First-principles data

1. Sr3BeN2O [P4/mmm]: DFT-PBEsol mean atomic volume 16.8 Å³/atom
2. InAl4P4Sb [R3m]: DFT-r2SCAN m_e* 0.35 m0